{"formula": "triclinic K2ScHBr6", "sg": "P-1", "xc": "r2SCAN+rVV10", "volume [Å³/atom]": 30.2}
{"formula": "triclinic CsKSnTeSe2", "sg": "P-1", "xc": "r2SCAN+rVV10", "volume [Å³/atom]": 38.2}